{"formula": "OH-terminated α-cristobalite SiO₂(101) with 4.9 OH nm⁻² as single silanols", "case": "reaction O-H* + NbF5 → O-NbF4* + HF (first ligand exchange), lateral cell size 1.63 nm²", "xc": "HSE06-D3(BJ)//r²SCAN+rVV10 with a ωB97M-V cluster correction", "remark": "r2SCAN+rVV10 missed its lab check on barriers", "activation barrier (from the adsorbed state) [eV]": 0.70, "transition-state energy (relative to the separated reactants) [eV]": -0.58, "reverse barrier (from the adsorbed products) [eV]": 0.53, "overall barrier (largest rise from any state to a later one, desorption included) [eV]": 1.11}
{"formula": "clean Ge(001)-(2×1)", "case": "reaction Sn (adatom) + Ge (top layer) → Sn (top layer) + Ge (adatom) (an adatom's exchange into the top layer), lateral cell area of 2.56 nm²", "xc": "RPBE//r²SCAN+rVV10", "remark": "not checked against measurements; its electronic state is in doubt", "activation barrier [eV]": 0.62, "reverse barrier [eV]": 0.30}
{"formula": "amorphous Si₃N₄ with F and NH surface densities of 4.3 and 4.3 nm⁻², respectively", "case": "etch step (*N)2SiF2 + HF(g) + H2O(g) → (*N)SiF3 + *NH + H2O(g) (HF breaking the Si-N back bond, with H2O as the proton's relay; once the site has reacted with 1 HF), 1.16 nm² slab cell, reaction at the Si with starting bonds of 1.58 and 1.58 Å to F and 1.72 and 1.74 Å to N, of which the 1.72 Å one is cleaved", "xc": "r²SCAN+rVV10", "remark": "this method missed its lab check on barriers; its edge-sharing tetrahedra may be unusually reactive; one patch of a glass that a learned potential made; one site of one small amorphous model; the saddle covers only part of the step; the surface is metastable, as it has a lower form", "activation barrier (from the adsorbed state) [eV]": 1.15, "transition-state energy (relative to the separated reactants) [eV]": -0.06, "reverse barrier (from the adsorbed products) [eV]": 1.54}
{"formula": "clean (100) surface of TiN", "case": "reaction [C5H7O2]* + MoOF4 → F* + [C5H7O2]MoOF3* at a full inhibitor layer of acetylacetone (enol) (bound by Hacac → C5H7O2* + ½ H2; 3.4 per nm²), slab cell with a surface area of 1.78 nm²", "xc": "optB88-vdW//r²SCAN+rVV10", "remark": "not checked against measurements; its electronic state is in doubt; the adsorbed precursor is ionized, so this holds only at about one per cell", "activation barrier (from the adsorbed state) [eV]": 1.67}
{"formula": "Nb(110) + 3.3 Br nm⁻² (terrace)", "case": "etch step *NbBr3 + *Br → NbBr4(g) (the Nb is an adatom, and takes Br from the terrace), A = 1.23 nm² per surface cell", "xc": "rev-vdW-DF2//r²SCAN+rVV10", "remark": "not checked against measurements; a higher saddle may lie on the way; other bonds change too", "activation barrier [eV]": 0.53, "reverse barrier (from the adsorbed products) [eV]": 0.21}
{"formula": "Si0.5Ge0.5(100)-(2×1), with one H on each dimer atom", "case": "etch step (*Si)SiF3 + HF(g) + H2O(g) → *SiH + H2O(g) + SiF4(g) (HF breaking the last Si-Si back bond, with H2O as the proton's relay; once the site has reacted with 2 HF), at the Si that starts bonded to F at 1.58, F at 1.59, F at 1.59 and Si at 2.33 Å, whose 2.33 Å bond breaks, 1.22 nm² cell", "xc": "HSE06-D3(BJ)//r²SCAN+rVV10 with a ωB97M-V cluster correction", "remark": "r2SCAN+rVV10 missed its lab check on barriers; a higher saddle may lie on the way; one random arrangement of the alloy; the saddle covers only a later part of the step", "activation barrier (from the adsorbed state) [eV]": 1.60, "transition-state energy (relative to the separated reactants) [eV]": 0.92}
{"formula": "hydrogen-passivated germanium (110) surface", "case": "reaction Ge2H6(g) + H* → GeH3* + GeH4(g) (exchange with a surface group; the molecule's Ge atom gives one of its own H atoms to the leaving group, and takes the surface's) at a surface Ge atom, lateral cell area of 1.36 nm²", "xc": "ωB97M-V//r²SCAN+rVV10 with a CCSD(T) cluster correction", "remark": "not checked against measurements", "activation barrier (from the adsorbed state) [eV]": 1.67, "transition-state energy (relative to the separated reactants) [eV]": 1.35, "reverse barrier (from the adsorbed products) [eV]": 1.81, "overall barrier (largest rise from any state to a later one, desorption included) [eV]": 1.67}
{"formula": "otherwise H-covered Si(110)", "case": "reaction SnH3* → SnH* + H2(g) (elimination from an adsorbed fragment; the group's H leaves with one of its own H atoms) at two bonded surface atoms (Si-SnH3 and Si-H), 1.25 nm² cell", "xc": "RPBE//r²SCAN+rVV10", "remark": "not checked against measurements; a higher saddle may lie on the way; the surface rearranged as it relaxed", "activation barrier [eV]": 1.22, "reverse barrier (from the adsorbed products) [eV]": 0.92}
{"formula": "otherwise H-covered 4H-SiC(0001)", "case": "reaction SiHCl(g) → SiHCl* (addition to dangling bonds; the Si atom bridges the two sites) at two neighbouring top atoms (bare Si and bare Si), 0.98 nm² cell", "xc": "r²SCAN+rVV10", "remark": "this method missed its lab check on barriers; a spin crossing wasn't calculated; no saddle was found", "activation barrier (from the start of the path) [eV]": 0.00}
{"formula": "AlN(0001) surface terminated by NH₂ on three quarters of the top Al and by NH₃ on the remaining quarter", "case": "reaction N-H* + SiMe2(NMe2)2 → N-SiMe2(NMe2)* + HNMe2 (SiMe2(NMe2)2 = bis(dimethylamino)dimethylsilane), slab cell with a surface area of 1.00 nm²", "xc": "HSE06-D3(BJ)//r²SCAN+rVV10", "remark": "r2SCAN+rVV10 missed its lab check on barriers; the polar slab has an unscreened field", "activation barrier (from the adsorbed state) [eV]": 2.58, "transition-state energy (relative to the separated reactants) [eV]": 1.98}
{"formula": "otherwise H-terminated Ge(001)-(2×1) with one P atom as the dimer partner of the first atom", "case": "reaction Cl* + H* → HCl(g) (recombinative desorption) at neighbouring atoms of two dimers in one row (Ge-Cl and Ge-H), no P–H bond, A = 2.56 nm²", "xc": "rev-vdW-DF2//r²SCAN+rVV10", "remark": "r2SCAN+rVV10 missed its lab check on barriers; no saddle was found", "activation barrier [eV]": 1.82}
{"formula": "chlorinated monoclinic HfO2(-111), with 2.3 terminal Cl and 6.9 bridging Cl per nm²", "case": "etch step *HfCl2 + *O + HF(g) + H2O(g) → *HfCl2-F + *O-H + H2O(g) (HF splitting its H-F bond over HfCl2 and O, with H2O as the proton's relay), at a site where one Hf atom starts bonded to O at 1.98, O at 2.03, O at 2.06, O at 2.17, O at 2.31, Cl at 2.42, Cl at 2.73 Å, 1.31 nm² cell", "xc": "RPBE//r²SCAN+rVV10", "remark": "not checked against measurements; a barrierless path may exist; a higher saddle may lie on the way; includes the strain of a crowded layer", "activation barrier (from the adsorbed state) [eV]": 2.11, "transition-state energy (relative to the separated reactants) [eV]": 1.85, "reverse barrier (from the adsorbed products) [eV]": 0.10}
{"formula": "hydroxylated wz-ZnO(0001) with 5.6 bridging OH per nm²", "case": "reaction OH* + EtSH → SEt* + H2O (surface group's replacement), lateral cell area of 1.08 nm²", "xc": "RPBE//r²SCAN+rVV10", "remark": "not checked against measurements; a higher saddle may lie on the way; the polar slab has an unscreened field; the product isn't quite the equation's; the saddle covers only a later part of the step", "activation barrier (from the start of the path) [eV]": 0.01, "transition-state energy (relative to the separated reactants) [eV]": -0.88, "reverse barrier (from the adsorbed products) [eV]": 0.02, "overall barrier (largest rise from any state to a later one, desorption included) [eV]": 0.60}